Simulation summary

Ir(cyclo-CCHCHCHCH)* → Ir* + cyclo-CCHCHCHCH* on Ir(211); rev-vdW-DF2 (remark: this method missed its lab check); intrinsic activation energy of the surface step, from the adsorbed reactant 1.39 eV
breakdown of CHC already adsorbed on Al/Ni-terminated NiAl(110) into CH* and adsorbed C; r2SCAN+rVV10//rev-vdW-DF2 (remark: the same calculation in rev-vdW-DF2 missed its lab check; the saddle has no imaginary mode on a rigid slab); intrinsic activation energy of the surface step, from the adsorbed reactant 1.55 eV
the reaction SiH3SiHSiH3* → SiH3SiH* + SiH3* on Mo/Si-terminated tetragonal MoSi2(110); RPBE//rev-vdW-DF2 (remark: an adsorbate has partly split); intrinsic activation energy of the surface step, from the adsorbed reactant 0.53 eV
dissociation of adsorbed Rh(cyclo[CCHCHCHCH])(CO)2 into Rh(CO)2* and cyclo[CCHCHCHCH]* on Rh(211); RPBE//rev-vdW-DF2 (remark: the saddle has no imaginary mode on a rigid slab; the barrier may be too low, as DFT didn't follow the whole path); intrinsic activation energy of the surface step, from the adsorbed reactant 0.80 eV